DFT results

compound; symmetry; method; Re(ε) at 633 nm; absorptive part ε2 of the complex permittivity for 633 nm light
Sr2La4As3O2; I4/mmm; r²SCAN+rVV10; 5.4; 5.0
Cu2SeF; C2/m; r2SCAN meta-GGA; -0.97; 3.6